Tl3La2BiSe6 [#12] / r2SCAN+rVV10 shifted to the HSE06 gap / refractive index extrapolated to infinite wavelength 3.01 / electronic dielectric constant 9.07 / refractive index at a wavelength of 589 nm 3.57 / birefringence Δn at long wavelengths 0.025 / birefringence Δn at 589 nm 0.121 / threshold energy for direct absorption of 1 per micrometer 2.30 eV
Ba4FeGa2S6F4 [#62] / r2SCAN shifted to the HSE06 gap / refractive index extrapolated to infinite wavelength 1.97 / electronic dielectric constant 3.87 / refractive index at a wavelength of 589 nm 2.01 / birefringence Δn at long wavelengths 0.052 / birefringence Δn at 589 nm 0.063 / Vd 30